Calculated properties

Formula	Method	Remark	ΔH‡ (298 K), one step, relative to separated reactants [kJ/mol]
gas-phase reaction SiH2Cl2 + H2O → SiHCl2(OH) + H2	ωB97M(2)//PBE0-D3(BJ)	not checked against measurements; the barrier from the reactants' complex may be much higher	140.0